Computed values

TiO₂:Ga,Mo (rutile, 2 Ga_Ti + 1 Mo_Ti in 8 f.u.), single-domain Imm2 phase, lowest-energy configuration sampled, clamped at its stress-free lattice, 0 K, parent rutile axes ordered a ≤ b by PBEsol (remark: the same calculation in r2SCAN+rVV10 missed its lab check; the cell is polar, so this may be a frozen ferroelectric's response; undoped rutile TiO2 comes out much too soft) -> mean zero-frequency dielectric permittivity ε(0) 96.8, static dielectric tensor component εaa 112, b-axis static dielectric constant 112, static k value in the c direction 66.0